formula, symmetry, case, functional, result
IrSrNaH6, P3m1, -, PET-MAD-S 1.6 (machine-learned potential), lowest zone-centre optic mode frequency (negative when imaginary) 84.50 cm⁻¹
HfInF5, Imm2, -, r2SCAN, lowest zone-centre optic mode frequency (negative when imaginary) 10.59 cm⁻¹; mean electronic dielectric constant ε∞ 2.410; mean long-wavelength refractive index 1.552
Hg5CdS2Te4, P3m1, -, N12, lowest zone-centre optic mode frequency (negative when imaginary) 16.41 cm⁻¹
InNiRhCd, F-43m, -, r2SCAN, lowest zone-centre optic mode frequency (negative when imaginary) 131.2 cm⁻¹
AlCoFeV, F-43m, -, r2SCAN, lowest zone-centre optic mode frequency (negative when imaginary) 241.8 cm⁻¹
La2ZrScGe2, Immm, -, r2SCAN, lowest zone-centre optic mode frequency (negative when imaginary) 72.00 cm⁻¹
BiLuSr2O6, C2/m, -, r2SCAN, lowest zone-centre optic mode frequency (negative when imaginary) 73.88 cm⁻¹; mean electronic dielectric constant ε∞ 4.358; mean long-wavelength refractive index 2.088
SrCaPt2Ga2, P-3m1, -, PBEsol, lowest zone-centre optic mode frequency (negative when imaginary) 59.27 cm⁻¹
In5Al2As5Bi2, R3m, -, PET-MAD-S 1.6 (machine-learned potential), lowest zone-centre optic mode frequency (negative when imaginary) 21.29 cm⁻¹
ZnCoZr, Imma, -, PET-OMat-S (machine-learned potential), lowest zone-centre optic mode frequency (negative when imaginary) -53.43 cm⁻¹
ZnAu2CaSr, Imm2, -, PBEsol, lowest zone-centre optic mode frequency (negative when imaginary) 56.74 cm⁻¹
cubic perovskite BaMoO3, Pm-3m, "-3% uniaxial strain along [111], other dimensions held", SG4, lowest zone-centre optic mode frequency (negative when imaginary) 140.9 cm⁻¹